{"compound": "Zn3Hg2Se2Te3(11-20) surface", "space_group": "R3m", "system": "slab thickness = 8.6 Å", "method": "r²SCAN", "calculated E_gap [eV]": 1.4}